Calculated properties

ωB97M-V/SMD//B3LYP-D4 predicts that the intermediate in the aqueous cleavage of the B-O bond of B(OH)2-OSi(OH)3 (a cluster model of borosilicate glass) by H3PO4 (6 further explicit waters, etchant at 1 mol/L, associative path; at this point: adduct) has a B-O Wiberg bond order (bond to the leaving group) of 0.79, an intrinsic atomic orbital charge on the central B of 0.86 e and an intrinsic atomic orbital charge on the leaving O of -0.90 e.